[r²SCAN+rVV10] butanal adsorbed on amorphous SiO2 with 4.1 OH per nm², molecularly adsorbed at 0.69 per nm² (remark: one small patch, and a learned potential made the glass; the surface is metastable, as it has a lower form; at best metastable, as a reacted form is lower in r2SCAN+rVV10): shortest H···O hydrogen-bond distance (surface O-H donor) = 1.80 Å, largest change in C-C bond length on adsorption = -0.020 Å, largest Δr(C–O) upon adsorption = 0.019 Å